{"formula": "LiAg2PCl6", "sg": "R3, No. 146", "xc": "HSE06+D3", "lattice constant a [Å]": 7.132, "lattice constant c [Å]": 22.55, "density [g/cm³]": 2.339, "mean distance to the nearest neighbour [Å]": 2.203, "shortest distance from Cl to its first shell of neighbours [Å]": 2.023, "longest distance from Cl to its first shell of neighbours [Å]": 2.562}
{"formula": "C8H4P2", "sg": "P21/c, No. 14", "xc": "HSE06+D3", "density [g/cm³]": 1.272, "mean distance to the nearest neighbour [Å]": 1.241, "lattice constant a [Å]": 4.440, "lattice constant b [Å]": 7.847, "lattice constant c [Å]": 12.50, "β of the conventional cell [°]": 103.6}
{"formula": "dizirconium carbide", "sg": "P-3m1, No. 164", "xc": "DFT (PBEsol)", "volume [Å³/atom]": 17}
{"formula": "MgSc2O", "sg": "R-3m, No. 166", "xc": "DFT (r2SCAN)", "bulk modulus [GPa]": 81}